Computed values

Within r²SCAN, Mo9Ge in P21/c is found to have a mean atomic volume of 15.5 Å³ per atom.
Within a learned potential, on a structure that the potential relaxed and DFT didn't, Pt2ZrSe4 in P21/m is found to have a MLIP-relaxed volume (no DFT relaxation) of 21.19 Å³ per atom, a MLIP formation energy (MLIP-relaxed structure, no DFT relaxation) of -0.811 eV per atom and a ΔE_MLIP vs. competing phases (MLIP-relaxed, not DFT-relaxed) of 55 meV atom⁻¹.